DFT results

At the r²SCAN level, vanadium impurity at the CSL Σ5 (210)[001] symmetric tilt boundary in fcc copper (Cu substitutional site, 1.1 Å off the boundary plane, 1 solute/0.86 nm²) (remark: this method missed its lab check) shows a solute binding energy relative to a substitutional site in bulk Cu, negative if bound of 0.16 eV.
According to PBEsol, Nb impurity at the coincidence interface of (111)-oriented Cu and (0001)-oriented Ru (0.72 nm² of interface per solute atom, supercell with 13:12 surface cells, rotation angle 16.1°, in-plane strains in Ru of -2.7% and -2.7%) (remark: not checked against measurements; an idealized interface, with no sites tried inside the Ru) has a minimum segregation energy over all sites, relative to a substitutional site in bulk Cu (negative if bound) of -1.29 eV.
According to r²SCAN, Ti at the Cu/rock-salt TaN coincidence interface (Cu(111) ∥ TaN(111), Ta-terminated) (substituting on the most open Cu site, one solute atom per 0.72 nm², matched at 13:9 surface cells, rotated by 13.9°, TaN strained by -2.3% and -2.3%) (remark: not checked against measurements; an idealized interface, with no sites tried inside the TaN; the partner has distorted) has a solute binding energy relative to a substitutional site in bulk Cu, negative if bound of -0.39 eV.
At the r²SCAN level, Ca at the Cu(111)/β-Si3N4(0001) coincidence interface (solute at the most compressed of the Cu sites, 0.50 nm² of interface per solute, matching 9:1 surface unit cells, rotated 0°, Si3N4 at -0.3% and -0.3% strain) (remark: not checked against measurements; an idealized interface, with no sites tried inside the Si3N4) shows a solute binding energy relative to a substitutional site in bulk Cu, negative if bound of 0.36 eV.